DFT results

crystal, case, theory, remark, ground-state q_Bader(W) [e], "Bader charge on W in the core-hole state, including the charge of the hole [e]"
pristine W(110), "surface W atom (bonded to H and 10 W, and to C and Zr of the adsorbate; level with the adsorbate-free surface's top heavy atom) beside reacted Zr(NMe2)4 (split into C8H23N4Zr (on W) and H (on W)), surface concentration Γ = 0.88 nm⁻²", r2SCAN on r2SCAN+rVV10 geometries, other products may be lower, 0.36, -0.22